Simulation summary

Within rev-vdW-DF2, the reaction Ru(EtCp)(dmpd)* → Ru(CH3C(CH)CHC(CH2)CH3)(EtCp)* + H* on Ru(10-15) precovered with 1.2 (EtCp) per nm² (1.69 nm² cell, dmpd: 2,4-dimethylpentadienyl) (remark: this method missed its lab check on clean surfaces' barriers) is found to have an activation barrier relative to the adsorbed reactant of 0.33 eV, a transition-state energy referenced to the vapour-phase reactant of -3.44 eV and a TS energy shift, covered minus clean surface, gas-referenced of 0.36 eV. Within optB88-vdW//rev-vdW-DF2, SiHCl<sub>3</sub>(ads) → SiCl<sub>3</sub>(ads) + H(ads) on Si-terminated CoSi<sub>2</sub>(111) at a Cp precoverage of 4.0 nm⁻² (1.49 nm² surface supercell) (remark: the same calculation in rev-vdW-DF2 missed its lab check on clean surfaces' barriers; the layer has a lower arrangement that the search missed; the barrier may be too low, as DFT didn't follow the whole path) is found to have an activation barrier relative to the adsorbed reactant of 1.52 eV and a transition-state energy referenced to the vapour-phase reactant of 0.92 eV. Within rev-vdW-DF2, the reaction Si3H8* → SiH3SiHSiH3* + H* on Co/Si-terminated CoSi(100) precovered with 2.6 acac per nm² (1.56 nm² cell, acac: acetylacetonate) (remark: this method missed its lab check on clean surfaces' barriers; an adsorbate has partly split; it may split as it lands) is found to have an activation barrier relative to the adsorbed reactant of 0.24 eV. the reaction Si3H8* → SiH3SiH2SiH2* + H* on Si-terminated Mo3Si(110) precovered with 3.7 PF3 per nm² (1.35 nm² cell) was studied in rev-vdW-DF2 (remark: this method missed its lab check on clean surfaces' barriers; the layer rearranges into a higher form than its reference, and a lower one may exist), where its activation barrier relative to the adsorbed reactant equals 0.12 eV, its E<sub>a</sub>,rev (from separately adsorbed products) equals 0.37 eV, its transition-state energy referenced to the vapour-phase reactant equals -1.29 eV and its TS energy shift, covered minus clean surface, gas-referenced equals 0.70 eV.